Calculated properties

HISS predicts that the Sn_Al defect (next to 6 Al and 6 Cu) in Cu₃Al₄ (space group R3̄m) (2.78% Sn) has an electronic density of states near the Fermi level (within about 0.4 eV) of 0.249 states/eV per atom. hybrid DFT (HSE06) gives the Va_Mg (q = 0) defect (site 1 of 2) in Mg₄CdZnO₆ (space group C2/m) (24-atom cell, from the pure elements) (remark: doubtful: it includes the strain energy of another functional's geometry) an E_form of 8.90 eV. DFT (r2SCAN) predicts that ordered Sr₀.₈Ca₀.₂Te(110) surface (space group I4/mmm) (9.8 Å film) has a surface formation energy of 0.33 J/m². hybrid DFT (HSE06) gives the Ru_Co defect in BaCoGa₆ (space group P4/mmm) (1 in 4) an electronic density of states near the Fermi level (within about 0.4 eV) of 0.349 states/eV per atom. DFT-PBEsol predicts that the Pb_Sn defect in NiCuSn₂ (space group P3̄m1) (1 in 18) has an energy of substitution of 0.68 eV. EAM (force field) gives Ag₇Au₂Cu₆ (space group R3) a volume of 16.7 Å3/atom. rVV10 gives the Hᵢ (q = 0) defect in Ti₂WMoS₈ (space group Imm2) (24-atom cell, from the pure elements) an E_form of 0.04 eV. PET-OMAD-S (machine-learned potential) predicts that TiV₂ (space group P6₃/mmc) has a compression modulus of 144 GPa. HSE06+D3 predicts that RhSbSe₄ (space group C2/m) has a volume of 23.6 Å3/atom. DFT (r2SCAN) gives ordered Mg₀.₈Zn₀.₂In (space group P4/mmm) a volume of 22.1 Å3/atom. PET-MAD-S 1.6 (machine-learned potential) predicts that a neutral Sn vacancy (site 4 of 4) in Sn4Ge11Si (space group P3m1) (48-atom cell, from the pure elements) (remark: doubtful: a label or description may not fit the structure that was computed) has an E_form of -0.14 eV. DFT-PBEsol gives the As_Ge defect in BaRh₂Ge₂ (space group I4/mmm) (25% As) an electronic density of states near the Fermi level (within about 0.4 eV) of 0.442 states/eV per atom. hybrid DFT (HSE06) gives Mn₂ZnC (space group P6₃/mmc) an electronic density of states near the Fermi level (within about 0.2 eV) of 0.315 states/eV per atom, a spin polarization ratio near the Fermi energy of -9.31 % and a highest spin moment of any atom of 2.977 μ_B. r2SCAN+rVV10 gives CaMg₂S₃ (space group Immm) a calculated widest gap in the density of states around E_F of 3.494 eV and a calculated occupied-unoccupied gap of 3.494 eV. r2SCAN+SOC predicts that ZnCu (space group Fd3̄m) has an electronic density of states near the Fermi level (within about 0.4 eV) of 0.261 states/eV per atom. DFT-PBEsol predicts that Ba₂UMnS₄O₂ (space group I4/mmm) has a frequency of the highest optical mode at Γ in the computed cell of 692.5 cm^-1 and a highest spin moment of any atom of 3.857 μ_B. DFT (r2SCAN) predicts that Ru substituting for Fe in Ac2FeN3 (space group Immm) (1 in 6) has a net magnetic moment of the simulation cell (spin only) of 2 μ_B and a highest spin moment of any atom of 2.483 μ_B. PBEsol+D3 gives the Al_Ga defect in Ga₄NPAs₂ (space group I4̄2m) (1 in 16) (remark: doubtful: it includes the strain energy of another functional's geometry) an energy of substitution of -0.63 eV. r2SCAN+SOC gives the In_Ti (q = 0) defect in Ti₂Ir₂In (space group P4/mbm) (30-atom cell) an electronic density of states near the Fermi level (within about 0.4 eV) of 0.553 states/eV per atom. DFT (r2SCAN) gives Zn substituting for Ga in CrGaF4 (space group C2/c) (1 in 6) (remark: doubtful) an energy of substitution of 0.76 eV. DFT (r2SCAN) predicts that Pd₄Ag(001) surface (space group Immm) (20.8 Å film) has a surface formation energy of 1.82 J/m². DFT-PBEsol gives CaYAuAg (space group F-43m) an electronic density of states near the Fermi level (within about 0.4 eV) of 0.650 states/eV per atom. SG4 gives Sc₄Hf₃ZrN₈ (space group R3̄m) an electronic density of states near the Fermi level (within about 0.4 eV) of 0.228 states/eV per atom. rVV10 gives the Se_Ga (q = 0) defect (site 4 of 4) in ordered GaTe₀.₅Se₀.₅ (space group P1̄) (32-atom cell) a mean outward relaxation of the nearest neighbours around the defect of 0.215 Å and a maximum displacement of a host atom from its unrelaxed position of 0.922 Å. DFT-PBEsol gives a (100) film of ZrTiAg (about 9 Å thick, with Hg for the outermost Ag) a mean nearest-neighbour (NN) spacing of 2.794 Å, a height difference Δz between the highest and lowest atoms of 8.091 Å and a distance from a substituted site to the nearest host atom in the film of 2.830 Å. DFT (r2SCAN) gives FrRbCu₂Te₂ (space group Cm) a volume of 34.9 Å3/atom. HSE06@PBE predicts that lithium borocarbide(112̄0) surface (space group P6₃/mmc) (8.2 Å film) has an ionization energy of 4.77 eV. hybrid DFT (HSE06) gives a (001) film of MnBiSe2Br (about 13 Å thick, with In for the outermost Bi) a work function φ of 5.37 eV. DFT-PBEsol gives the Sn_Pd (q = 0) defect (site 2 of 5) in NbPd₁₂Sn₃ (space group P4/mmm) (32-atom cell, from the pure elements) an E_form of 2.08 eV. DFT-PBEsol predicts that ordered Mg₀.₇₅Zn₀.₂₅O(010) surface (space group Cm) (8.2 Å film) has an E_vac − E_CBM of 3.08 eV. rev-vdW-DF2 gives the In_Si defect (next to 1 Mo, 5 Pt and 2 Si) in MoPt₂Si₃ (space group Pmc2₁) (1 in 12) an electronic density of states near the Fermi level (within about 0.4 eV) of 0.216 states/eV per atom. hybrid DFT (HSE06) predicts that the (001) surface of IrSbP (space group P21/c) (11.5 Å film) (remark: doubtful: it includes the strain energy of another functional's geometry) has a surface formation energy of 1.47 J/m².